crystal  symmetry  functional  remark  mean bond length between the Zr site and its 6 nearest neighbours [Å]
HfZrN2  C2  DFT-r2SCAN  -  2.299
ZrHf2SiO8  Pm, No. 6  DFT-r2SCAN  -  2.090
Ti2ZrMoC4  P2/m  DFT-r2SCAN  -  2.268
ordered Hf0.5Zr0.5Se2  C2/m, No. 12  PBE+D3(BJ)  -  2.682
HfZr2SiO8  Pm  DFT-r2SCAN  -  2.091
Ta2ZrCN2  Cm, No. 8  DFT-PBE  -  2.281
ZrSSe  P21/m  PBE+D3(BJ)  -  2.622
ZrPtS2Se2  P2/m  PBE+D3(BJ)  -  2.635
ZrSi5C2Ge4  Pm  DFT-PBEsol  -  2.828
Zr3GeO8  P2/m, No. 10  DFT-PBE  -  2.107
ZrPbGeSiO8  P2, No. 3  DFT-PBEsol  -  2.065
ZrGeSi2O8  Pm, No. 6  DFT-PBEsol  -  2.056
Ag2PbZrS4  C2/m, No. 12  DFT-PBEsol  -  2.588
ZrMoN2  P-3m1  DFT (LDA)  doubtful  2.267
ZrSiO4  P2_1/c, No. 14  DFT-r2SCAN  -  2.092
ZrTaNb5N7  Cm, No. 8  DFT-PBEsol  -  2.228
ordered PbZr0.5Ti0.5O3  P4/mmm, No. 123  DFT-PBE  doubtful  2.078
VZrS4  P2/m  PBE+D3(BJ)  -  2.525
ZrSnSi2O8  Pm  DFT-PBEsol  -  2.063
HfZr2GeO8  P2/m, No. 10  DFT-PBE  -  2.105